First-principles data

Q: What does r²SCAN give for a W-on-vanadium substitution (W<sub>V</sub>) (13-fold site) in V<sub>3</sub>Pd<sub>2</sub> [I4/mmm] (substitution level 1/15)?
A: The lattice constant a is 2.992 Å, the c-axis lattice parameter is 15.65 Å, the mean distance between the dopant and its 13 nearest neighbours is 2.752 Å and the volume change per atom is 0.830 %.

Q: What does r²SCAN give for Ga<sub>6</sub>P<sub>5</sub>Sb [P3m1]?
A: The lattice constant a is 3.920 Å and the c-axis lattice parameter is 19.45 Å.

Q: What does GGA-PBEsol give for a Pt-on-Ru substitution (PtRu) (site 4 of 4) in Ru<sub>7</sub>Ni<sub>3</sub> [P-6m2] (14.3% Pt-doped)?
A: The lattice constant a is 2.670 Å, the c-axis lattice parameter is 20.76 Å, the mean distance between the dopant and its 12 nearest neighbours is 2.717 Å and the volume change per atom is 1.572 %.

Q: What does r²SCAN give for a substitutional Pb impurity (PbTi) (14-fold site) in Ti [P6/mmm] (substitution level 1/36)?
A: The lattice constant a is 4.588 Å, the c-axis lattice parameter is 2.821 Å, the mean distance between the dopant and its 14 nearest neighbours is 3.019 Å and the volume change per atom is 0.753 %.

Task: estimate the r²SCAN result for Ag substituting for Ru (next to 6 Co and 6 Ru) in RuCo [R-3m] (25% Ag).
Answer: lattice constant a 2.643 Å, c-axis lattice parameter 51.37 Å, mean distance between the dopant and its 12 nearest neighbours 2.710 Å and volume change per atom 2.755 %

Task: estimate the r²SCAN result for P substituting for N (site 4 of 4) in In3AlN4 [Pc] (1 in 16).
Answer: lattice constant a 5.601 Å, lattice parameter b 6.975 Å, c-axis lattice parameter 5.974 Å, mean distance between the dopant and its 4 nearest neighbours 2.417 Å and volume change per atom 3.319 %

Q: What does r²SCAN give for Sn substituting for Si in Ti3SiN2 [P63/mmc] (1 in 8)?
A: The lattice constant a is 2.979 Å, the c-axis lattice parameter is 17.90 Å, the mean distance between the dopant and its 12 nearest neighbours is 2.867 Å and the volume change per atom is 1.408 %.

Task: estimate the r²SCAN result for GaAlBi<sub>2</sub> [R3m].
Answer: lattice constant a 4.500 Å and c-axis lattice parameter 22.03 Å

Task: estimate the r²SCAN result for a Zn-on-Mn substitution (ZnMn) in BaSrMn<sub>2</sub>O<sub>5</sub> [P4/mmm] (substitution level 1/8) (remark: not the ground state).
Answer: lattice constant a 3.913 Å, c-axis lattice parameter 7.778 Å, mean distance between the dopant and its 5 nearest neighbours 2.059 Å and volume change per atom -0.144 %

Q: What does r²SCAN give for an Al-on-Sn substitution (AlSn) (site 1 of 2) in CaRu<sub>4</sub>Sn<sub>6</sub> [I-42m] (substitution level 1/18)?
A: The lattice constant a is 6.850 Å, the c-axis lattice parameter is 9.864 Å, the mean distance between the dopant and its 4 nearest neighbours is 2.637 Å and the volume change per atom is -0.860 %.

Task: estimate the r²SCAN result for Zr<sub>3</sub>TaC<sub>2</sub>N<sub>2</sub> [R-3m].
Answer: lattice constant a 3.240 Å, c-axis lattice parameter 31.77 Å, crystallographic density D<sub>x</sub> 8.737 g/cc, average nearest-neighbor distance ⟨d<sub>NN</sub>⟩ 2.277 Å and minimum distance between any two atoms 2.254 Å

Task: estimate the GGA-PBEsol result for a Pd-on-Ni substitution (PdNi) in CoFeNiO<sub>4</sub> [Imma] (substitution level 1/4) (remark: doubtful).
Answer: lattice constant a 5.716 Å, lattice parameter b 5.736 Å, c-axis lattice parameter 8.231 Å, mean distance between the dopant and its 6 nearest neighbours 2.073 Å and volume change per atom 2.427 %

Q: What does r²SCAN give for Na<sub>2</sub>TiTeO<sub>6</sub> [R-3]?
A: The lattice constant a is 5.372 Å and the c-axis lattice parameter is 13.19 Å.

Task: estimate the r²SCAN result for LaYGa<sub>2</sub>Al<sub>2</sub> [P-3m1].
Answer: lattice constant a 4.295 Å and c-axis lattice parameter 8.660 Å

Q: What does r²SCAN give for a Pd-on-Cu substitution (PdCu) in Ti<sub>3</sub>Co<sub>2</sub>Cu<sub>3</sub> [P-62m] (substitution level 1/9)?
A: The lattice constant a is 6.572 Å, the c-axis lattice parameter is 2.844 Å, the mean distance between the dopant and its 12 nearest neighbours is 2.740 Å and the volume change per atom is 0.586 %.

Q: What does r²SCAN give for a Mn-on-Co substitution (MnCo) in Ti<sub>2</sub>MoCo [P4/mmm] (substitution level 1/8)?
A: The lattice constant a is 4.344 Å, the c-axis lattice parameter is 3.081 Å, the mean distance between the dopant and its 8 nearest neighbours is 2.721 Å and the volume change per atom is 0.905 %.